DFT results

When PbGeSi6C6Sn2 [#6] is calculated with rSCAN (remark: doubtful: it includes the strain energy of another functional's geometry), the ΔH_mix relative to GeSi3C3Sn (Pm) and PbSi3C3Sn (Pm) is 9.614 meV per atom.